* SnF4(001), top Sn atom (originally bonded to 6 F) carrying 1 THF, 1.65 nm² surface cell: r²SCAN+rVV10 Bader charge on Sn 2.84 e, combined Bader charge of the ligands 0.21 e, outward displacement Δz of the tin atom 0.09 angstrom, minimum bond length of the Sn atom to the surface 2.07 angstrom, residual coordination number of the Sn atom to the surface 5